First-principles data

* Sn2C13Si (P3m1): hybrid DFT (HSE06) DOS near EF (about ±0.4 eV) 0.100 states/eV per atom
* Pd2AuMg (P42/mmc), uniaxial [110] strain of +0.5%: rev-vdW-DF2 DOS near EF (about ±0.4 eV) 0.308 states/eV per atom
* BaCa3Rh6Cu2 (R3m): SOGGA11 DOS near EF (about ±0.4 eV) 0.957 states/eV per atom
* ZrNb2VN4 (P2/m), AFM stacking of FM (001) layers: DFT (r2SCAN) DOS near EF (about ±0.4 eV) 0.499 states/eV per atom, highest spin magnetic moment among all atomic sites 1.927 μB, ΔE with respect to the FM-initialized state 68.36 meV per V atom
* V4Pd5Pt3 (C2), +1.5% biaxial strain parallel to (001): DFT-PBEsol DOS near EF (about ±0.4 eV) 0.814 states/eV per atom, E_strain 5.752 meV per atom, mean in-plane stress σ∥ (positive = tensile) 4.404 GPa
* FePd2Zn (I4/mmm), UUDD spin arrangement: rVV10 DOS near EF (about ±0.4 eV) 0.762 states/eV per atom, highest spin magnetic moment among all atomic sites 3.103 μB
* L12 YPd3, keeping the NpPd3 lattice: hybrid DFT (HSE06) DOS near EF (about ±0.4 eV) 0.258 states/eV per atom
* FeCdGa5 (Ama2): optPBE-vdW DOS near EF (about ±0.4 eV) 0.503 states/eV per atom
* Zr2Ti2W3N7 (R3m): DFT-PBEsol DOS near EF (about ±0.4 eV) 0.455 states/eV per atom
* Pt2NiCu9 (Cmmm), +3% biaxial strain parallel to (001): DFT-PBEsol DOS near EF (about ±0.4 eV) 0.566 states/eV per atom, E_strain 7.091 meV per atom, mean in-plane stress σ∥ (positive = tensile) 2.970 GPa
* W2MoAl7Co (Cm): vdW-DF-C09 DOS near EF (about ±0.4 eV) 0.575 states/eV per atom
* ZrTa2W8 (C2/m): DFT (r2SCAN) DOS near EF (about ±0.4 eV) 0.502 states/eV per atom, G_VRH 104.1 GPa, isotropic Young's modulus in the Voigt–Reuss–Hill (VRH) scheme 275.9 GPa, Poisson's ratio (Voigt–Reuss–Hill average) 0.325, polycrystalline longitudinal sound velocity 4.798 km/s, aggregate shear-wave velocity VS 2.443 km/s
* HfTiPt3Ni3 (Fmmm): v2-sregTM DOS near EF (about ±0.4 eV) 0.509 states/eV per atom
* ZrMo2SnSe8 (P2/m), under 4 GPa: v2-sregTM DOS near EF (about ±0.4 eV) 0.402 states/eV per atom
* MoAu4 (C2/m): DFT-PBEsol DOS near EF (about ±0.4 eV) 0.828 states/eV per atom, highest spin magnetic moment among all atomic sites 1.304 μB
* MnAuSe4 (P2/m), ferromagnetic alignment: DFT (r2SCAN) DOS near EF (about ±0.4 eV) 0.308 states/eV per atom, spin polarization around the Fermi energy 53.99 %, highest spin magnetic moment among all atomic sites 4.010 μB
* RhCo3Ni2Ga6 (I4/mmm), +3% biaxial strain in the (110) plane: DFT (r2SCAN) DOS near EF (about ±0.4 eV) 0.345 states/eV per atom, spin polarization around the Fermi energy 5.73 %, highest spin magnetic moment among all atomic sites 1.205 μB, E_strain 12.98 meV per atom, mean in-plane stress σ∥ (positive = tensile) 5.803 GPa
* Cr3Mo3Si2 (R-3), under 2.5 GPa: DFT (r2SCAN) DOS near EF (about ±0.4 eV) 0.584 states/eV per atom
* Hf4Ta4MnRu7 (P-43m): AM05 DOS near EF (about ±0.4 eV) 0.823 states/eV per atom
* SrFeAl2 (P21/m): optB88-vdW DOS near EF (about ±0.4 eV) 1.046 states/eV per atom, highest spin magnetic moment among all atomic sites 1.633 μB
* Pt3CuNiAl3 (I4mm), +2% biaxial strain parallel to (100): mBEEF DOS near EF (about ±0.4 eV) 0.441 states/eV per atom
* NbMo2O8 (P-3m1): DFT (LDA) DOS near EF (about ±0.4 eV) 0.281 states/eV per atom
* Ti2TaMoC3 (P-1), -1% biaxial strain parallel to (010): hybrid DFT (HSE06) DOS near EF (about ±0.4 eV) 0.320 states/eV per atom, E_strain 3.648 meV per atom, mean in-plane stress σ∥ (positive = tensile) -5.053 GPa
* NbWS3Se (P3m1): optB86b-vdW DOS near EF (about ±0.4 eV) 0.385 states/eV per atom